## the gas-phase dissociative ionization e⁻ + GeF2(NH2) → GeF(NH2) + F⁺ + 2 e⁻
ωB97M-V//ωB97X-D3(BJ) results
remark: not checked against measurements
thermodynamic energy threshold E_thr at 0 K: 20.48 eV

## pair of neutral Cr and Ir atoms in vacuum, projectile: Cr, target: Ir at rest, energy: lab frame, scattering: classical, potential: repulsive part, state: lowest found
scalar-relativistic r2SCAN results
remark: not checked against measurements
nuclear contribution to the stopping cross section at 127 eV: 170 eV Å²
nuclear contribution to the stopping cross section at 381 eV: 339 eV Å²
nuclear contribution to the stopping cross section at 1271 eV: 660 eV Å²
nuclear contribution to the stopping cross section at 3812 eV: 1090 eV Å²

## OH-terminated α-cristobalite SiO2(101) bearing 4.9 single Si–OH groups per square nanometer, surface O atom (bonded to H, and to Si of the adsorbate; accepting an H bond from O, donating an H bond to O; 0.8 Å above the adsorbate-free surface's top heavy atom) beside reacted SiCl2 (turned into Cl2HOSi (with OH from the slab, on Si)), adsorbed at an areal density of 0.61/nm²
r2SCAN+rVV10 results
remark: other products may be lower
r(O-H): 0.98 Å
bond length between surface O and adsorbate Si: 1.63 Å
hydrogen-bond distance to the H of the donor O–H group: 1.90 Å
H···O hydrogen-bond length (as donor): 1.82 Å

## near-interface C dangling bond (three C–Si back bonds) in model 3 of polar-face 4H-SiC/SiO2 after F addition, 0.9 Å into the 4H-SiC from its (000-1) carbon-face interface with SiO2 (interface 2)
TASK results
remark: one site in one model; a metastable level in HSE06; a lower structure may be missing; a nearby site is lower; a lower state of another sort isn't counted; includes a wider rearrangement of the stack; the same calculation in HSE06 missed its lab check
-1/-2 CTL referenced to the 4H-SiC VBM: 2.31 eV

## wurtzite GaN in P63mc, Y on Ga's site, neutral, 1e20 defects/cm³, averaged over directions
HSE06 (partly with r2SCAN force constants) + T-matrix and Boltzmann transport results
remark: the same calculation in r2SCAN missed its lab check; from a small supercell, whose images affect the defect strongly
lattice thermal conductivity reduction at 300 K: 47 %
increase in thermal resistivity at 300 K: 3.8 m K/kW

## (2×2)-O/Ru(0001) (0.25 ML, hcp hollow), C atom (in C5CrO5; bonded to O and Cr; one of 3 alike) of reacted Cr(CO)6 (split into C5CrO5 (on Ru) and CO (on Ru)), adsorbed at an areal density of 0.99/nm²
RPBE ΔSCF on r2SCAN+rVV10 geometries results
remark: not checked against measurements; other products may be lower
XPS chemical shift of C 1s vs. C bonded to O and Cr in the free Cr(CO)6 molecule, corrected by adding the adsorbate-free surface's work function: -2.58 eV

## layered hexagonal (held flat) AlN with Mg on 25% of the cation sites and Ti on 25% of the cation sites, stress-free, one quasi-random Al24Mg12Ti12N48 cell
r2SCAN results
remark: the same calculation in HSE06 missed its lab check
calculated energy gap (counting any defect levels): 0.97 eV

## 4H-SiC in P63mc, La on C's site, 4H polytype, hexagonal (h) C site, charge -1, La relaxed off the site, no free-carrier scattering, averaged over directions
r2SCAN + T-matrix and Boltzmann transport results
remark: this method missed its lab check on dopants that give free carriers; the defect's scattering is probably a little low; rough, as it's largely extrapolated to long waves
κL at 300 K with 1 × 10²¹ defects/cm³: 36.0 W/mK